DFT results

4H-SnS2, +1% axial strain in the [11-20] direction by mTASK -> median optical transition energy E_med 7.254 eV
Ag3CuS2 [I41/a] by r2SCAN+D4 -> median optical transition energy E_med 4.117 eV
Hf2SnS4Se2 [P3m1], +0.75% biaxial strain in the (0001) plane by rev-vdW-DF2 -> median optical transition energy E_med 4.002 eV, ΔE vs. the undeformed cell 1.125 meV/atom, ⟨σ∥⟩ (tension positive) 1.101 GPa
β-GaSe by TASK -> median optical transition energy E_med 5.984 eV
Ca3Ga3Sn2VO14 [P321] by PBEsol -> median optical transition energy E_med 6.365 eV
chalcopyrite CuGaSe2 [I-42d], +1.6% biaxial strain in the (110) plane by MVS -> median optical transition energy E_med 5.485 eV
Ca3NiMnO6 [R-3c], -3.6% biaxial strain in the (11-20) plane by r2SCAN (remark: not the ground state; doubtful: two programs disagree under PBEsol) -> median optical transition energy E_med 7.124 eV
Pb4SSe2Te [F222] by mTASK -> median optical transition energy E_med 3.572 eV
In2Al6Sb5As3 [P3m1], under biaxial strain of -1% in the (0001) plane by r2SCAN -> median optical transition energy E_med 4.053 eV, ΔE vs. the undeformed cell 2.315 meV/atom, ⟨σ∥⟩ (tension positive) -1.325 GPa
BaYbCu2Se2F2 [P4mm] by HSE06 -> median optical transition energy E_med 6.614 eV
MgHg2S3 [Cc] by PBEsol -> median optical transition energy E_med 4.298 eV
KCN [Cc], 1 GPa by mTASK -> median optical transition energy E_med 14.31 eV